Simulation summary

[harmonic transition-state theory on r²SCAN+rVV10//rev-vdW-DF2] the reaction MoCp(CO)2(NO)* → Mo(cyclo[CCHCHCHCH])(CO)2(NO)* + H* on Mo(321) precovered with 1.8 (Cp) per nm², 1.67 nm² cell (remark: the same calculation in rev-vdW-DF2 missed its lab check on clean surfaces' barriers; an adsorbed state may be short-lived; may be too fast, as any rise to the separated fragments isn't counted): log10 of the forward rate constant in s⁻¹ (200 °C) = 3.7, log10 of the forward rate constant in s⁻¹ (300 °C) = 5.3, log10 of the forward rate constant in s⁻¹ (400 °C) = 6.5
[harmonic transition-state theory on optB88-vdW//rev-vdW-DF2] reaction Ir(C2H4)2(acac)* → Ir(CH3C(O)CC(CH3)O)(C2H4)2* + H* on Ir(211) precovered with 7.7 NH per nm², 1.82 nm² cell, acac: acetylacetonate (remark: the same calculation in rev-vdW-DF2 missed its lab check on clean surfaces' barriers; the barrier may be far too high, as the path may not begin at the reactant's lowest pose; may be too fast, as any rise to the separated fragments isn't counted): log10 of the forward rate constant in s⁻¹ (200 °C) = -8.9, log10 of the forward rate constant in s⁻¹ (300 °C) = -5.3, log10 of the forward rate constant in s⁻¹ (400 °C) = -2.8, log10 of the reaction probability per collision from the gas (300 °C, if the layer doesn't block it) = -9.6
[harmonic transition-state theory on r²SCAN+rVV10//rev-vdW-DF2] Al(C2H5)3F* → Al(C2H5)3* + F* step on Al-terminated D0₂₃-ZrAl3(110) (remark: the same calculation in rev-vdW-DF2 missed its lab check on barriers; further bonds break past the saddle): log10 of the forward rate constant in s⁻¹ (200 °C) = 2.5, log10 of the forward rate constant in s⁻¹ (300 °C) = 4.4, log10 of the forward rate constant in s⁻¹ (400 °C) = 5.8, log10 of the backward rate constant in s⁻¹ (300 °C, per site at unit coverages) = 4.6
[harmonic transition-state theory on r²SCAN+rVV10//rev-vdW-DF2] loss of one F atom from adsorbed BF3 to the Pt(111) surface, leaving BF2* and F* (remark: the same calculation in rev-vdW-DF2 missed its lab check on barriers): log10 of the forward rate constant in s⁻¹ (200 °C) = -1.7, log10 of the forward rate constant in s⁻¹ (300 °C) = 0.6, log10 of the forward rate constant in s⁻¹ (400 °C) = 2.2, log10 of the backward rate constant in s⁻¹ (300 °C, per site at unit coverages) = 11.1, log10 of the reaction probability per collision from the gas (300 °C) = -11.3
[harmonic transition-state theory on optB88-vdW//rev-vdW-DF2] reaction Mo(NH2)Cp2* + H* → Mo(NH2)(Cp)* + CpH* on Mo/N-terminated β-Mo2N(001) (remark: the same calculation in rev-vdW-DF2 missed its lab check on barriers; an adsorbate's ring lies on the surface, and has nearly left its metal; only an estimate, as no saddle converged): log10 of the forward rate constant in s⁻¹ (200 °C, per site at unit coverages) = -7.4, log10 of the forward rate constant in s⁻¹ (300 °C, per site at unit coverages) = -3.9, log10 of the forward rate constant in s⁻¹ (400 °C, per site at unit coverages) = -1.4
[harmonic transition-state theory on r²SCAN+rVV10//rev-vdW-DF2] the reaction Co(CH3N(CH2)CH2CH2N(CH3)CH3)* → Co* + CH3N(CH2)CH2CH2N(CH3)CH3* on Al/Co-terminated CoAl(110) precovered with 2.2 I per nm², 0.91 nm² cell (remark: the same calculation in rev-vdW-DF2 missed its lab check on clean surfaces' barriers; the energy of spin polarization is rev-vdW-DF2's; the barrier may be too high, as the path starts above the reactants' lowest state; only an estimate, as no saddle converged; the slab's lower magnetic state isn't used): log10 of the forward rate constant in s⁻¹ (200 °C) = -6.0, log10 of the forward rate constant in s⁻¹ (300 °C) = -2.7, log10 of the forward rate constant in s⁻¹ (400 °C) = -0.4, log10 of the backward rate constant in s⁻¹ (300 °C, per site at unit coverages) = 2.5
[harmonic transition-state theory on r²SCAN+rVV10//rev-vdW-DF2] reaction Ru(CH2CHCHCH2)(PhEt)* → Ru(CH2CHCHCH)(PhEt)* + H* on Ru(0001) precovered with 7.5 CO per nm², 1.59 nm² cell, PhEt: ethylbenzene (remark: the same calculation in rev-vdW-DF2 missed its lab check on clean surfaces' barriers; an adsorbate's ring lies on the surface, and has nearly left its metal; an adsorbed state may be short-lived; may be too fast, as any rise to the separated fragments isn't counted): log10 of the forward rate constant in s⁻¹ (200 °C) = 10.0, log10 of the forward rate constant in s⁻¹ (300 °C) = 10.7, log10 of the forward rate constant in s⁻¹ (400 °C) = 11.2
[harmonic transition-state theory on optB88-vdW//rev-vdW-DF2] reaction Cu(P(CH3)3)(Cp)* → Cu(Cp)* + P(CH3)3* on Al-terminated θ-CuAl2(001) precovered with 16.4 H per nm², 1.83 nm² cell (remark: the same calculation in rev-vdW-DF2 missed its lab check on clean surfaces' barriers; the surface itself rearranges; the layer rearranges into a higher form than its reference, and a lower one may exist; may include a further rebuilding of the surface; may be too fast, as any rise to the separated fragments isn't counted): log10 of the forward rate constant in s⁻¹ (200 °C) = 8.6, log10 of the forward rate constant in s⁻¹ (300 °C) = 9.4, log10 of the forward rate constant in s⁻¹ (400 °C) = 9.9, log10 of the reaction probability per collision from the gas (300 °C, if the layer doesn't block it) = -2.0